Computed values

Ga₄Sb₂SeSn (I4̄2m) was studied in Boltzmann equation in r²SCAN+rVV10, where its coherence fraction κ_C/(κ_P + κ_C) at 300 K from r2SCAN BTE calculations equals 0.88 %, its lattice thermal conductivity anisotropy ratio κ_max/κ_min at 300 K (BTE, r2SCAN) equals 1.21, its lattice thermal conductivity along the least conductive direction at 300 K (BTE, r2SCAN) equals 9.62 W m-1 K-1, its r2SCAN BTE mode-averaged phonon linewidth normalized by frequency at 300 K equals 0.77 % and its average lattice thermal conductivity at 300 K (r2SCAN+rVV10) equals 10.98 W m-1 K-1.

Within r²SCAN, Fe₃Mg₂N₈Si₃ (C2) is found to have a shear modulus G of 94 GPa and a tensile modulus of 242 GPa.

Cd₂SSe₂Zn (Cmc2₁) was studied in r²SCAN+rVV10, where its total magnetic moment per atom equals 0.00 μB/atom.

ordered OsTe₀.₇₅Se₁.₂₅ (R3) was studied in a learned potential, Reuss's bound at 300 K, on a structure that the potential relaxed and DFT didn't, where its MLFF Reuss bound on the bulk modulus at T = 300 K equals 156.6 GPa.

Ba₁₂Hf₆O₃₆TiZr₅ (Pmmm) was studied in GGA-PBEsol, where its enthalpy of formation equals -3.39 eV/atom.

RuSbAs (P21/c) was studied in r²SCAN+rVV10, where its density equals 8.71 g/cm^3, its formation energy with respect to competing phases equals 20 meV/atom and its cohesive energy of the solid equals 4.55 eV/atom. Experiment gives RuSbAs (loellingite, Pnnm) a density of 8.45 g/cm³ (298 K).

Within HSE06, alpha-Bi₂O₅Se (Aem2) is found to have a calculated band gap of 4.06 eV.

Within r²SCAN, ScSbO4 (I41md) (temperature: 300) is found to have a c-axis phonon thermal conductivity κ_ph at T = 300 K (Boltzmann transport equation, r²SCAN meta-GGA) of 22.06 W m-1 K-1 and a lattice heat conductivity over linear thermal expansivity (λ_lat/α) at 300 K with the r2SCAN functional of 5.21 MW/m.